Computed values

BaPoO3 (R3c, rhombohedral)
functional: HSE06
theoretical VBM–CBM gap: 3.36 eV

TlLaO2 (R-3m)
functional: r2SCAN
optical dielectric constant calculated with r2SCAN: 6.01

MnTi2N2 (P4/nmm)
functional: r2SCAN
formation energy from the elements: -1.51 eV atom⁻¹

K3MnSbCO3 (P2_1, monoclinic)
functional: r2SCAN
mass density: 3.01 g/cm³
ΔE vs. competing phases: 55 meV per atom
cohesive energy of the solid: 4.13 eV atom⁻¹